formula, system, functional, remark, result
(111) surface of silicon with every outermost atom terminated by a single hydrogen atom, "etch step (*Si)SiBr3 + HCl(g) → *SiH + SiBr3Cl(g) (HCl breaking the last Si-Si back bond), cell area 1.15 nm²", transition-state theory on RPBE//r2SCAN+rVV10, r2SCAN+rVV10 missed its lab check on barriers, "base-10 logarithm of the reaction rate in s⁻¹ per unoccupied site, starting from the gaseous reactant at 1 Torr and 25 °C -35.9; base-10 logarithm of the reaction rate in s⁻¹ per unoccupied site, starting from the gaseous reactant at 1 Torr and 250 °C -19.3; base-10 logarithm of the reaction rate in s⁻¹ per unoccupied site, starting from the gaseous reactant at 1 Torr and 600 °C -10.3"
otherwise H-saturated 4H-SiC(11-20), "reaction SiF4(g) → SiF3* + F* (dissociative adsorption; SiF3 goes to the C atom and F to the Si atom) at two bonded surface atoms (bare Si and bare C), 1.07 nm² supercell", transition-state theory on r2SCAN+rVV10, this method missed its lab check on barriers, "log₁₀ of the rate of crossing the barrier from the gas, per free site, in s⁻¹, at p = 1 Torr and T = 1100 °C 2.6; log₁₀ of the rate of crossing the barrier from the gas, per free site, in s⁻¹, at p = 1 Torr and T = 1350 °C 2.6; log₁₀ of the rate of crossing the barrier from the gas, per free site, in s⁻¹, at p = 1 Torr and T = 1600 °C 2.6"
"Ge(100)-(2×1), with one Cl on each dimer atom", "etch step Cl2(g) → Cl (on its neighbour Ge) + Cl (on the site's own Ge), with the surface's Ge-Ge (the named bond) parted (the first reaction of Cl2 near the Ge-Ge back bond of (*Ge)2GeCl2; once the site has reacted with 1 Cl2), 1.28 nm² cell", transition-state theory on RPBE//r2SCAN+rVV10, r2SCAN+rVV10 missed its lab check on barriers; another bond may react more easily; includes the strain of a crowded layer, "log10 of the rate per vacant site in s⁻¹ for barrier crossing from the gas phase, 1 Torr and 25 °C -14.9; log10 of the rate per vacant site in s⁻¹ for barrier crossing from the gas phase, 1 Torr and 250 °C -7.3; log10 of the rate per vacant site in s⁻¹ for barrier crossing from the gas phase, 1 Torr and 600 °C -3.2"
(0001)-oriented β-Si₃N₄ covered by NH₂ and NH species at respective areal densities of 6.0 and 6.0 per nm², "etch step (*N)2(*NH)ZrF + H2O(g) → (*N)2ZrF(OH)···*NH2 (H2O adding across the Zr-N back bond (to *NH); Zr in place of the reacting Si atom; the site also has a dative bond to *NH), cell area 1.50 nm²", transition-state theory on HSE06-D3(BJ)//r2SCAN+rVV10, r2SCAN+rVV10 missed its lab check on barriers, "base-10 logarithm of the reaction rate in s⁻¹ per unoccupied site, starting from the gaseous reactant at 1 Torr and 25 °C 4.8; base-10 logarithm of the reaction rate in s⁻¹ per unoccupied site, starting from the gaseous reactant at 1 Torr and 250 °C 3.3; base-10 logarithm of the reaction rate in s⁻¹ per unoccupied site, starting from the gaseous reactant at 1 Torr and 600 °C 2.6; log₁₀[k(25 °C)/s⁻¹] for reaction from the adsorbed complex 6.4; log₁₀[k(250 °C)/s⁻¹] for reaction from the adsorbed complex 9.3; log₁₀[k(600 °C)/s⁻¹] for reaction from the adsorbed complex 10.8"